Simulation summary

HSE06 run on YTi2N3 (I4/mmm) finished: bulk modulus = 225 GPa
Stillinger-Weber (force field) run on Cd3Zn2Se2Te3 (Imm2, no. 44), +2% biaxial strain in the (010) plane, other dimensions held (remark: without LO-TO splitting) finished: highest zone-center phonon = 295 cm-1
rVV10 run on V3MoS5Se3 (P3m1), on the lattice of W3MoS5Se3 (remark: without LO-TO splitting) finished: highest zone-center phonon = 429 cm-1
r²SCAN run on RbAuTeSe2 (C2/c) finished: electron effective mass = 0.43 m_e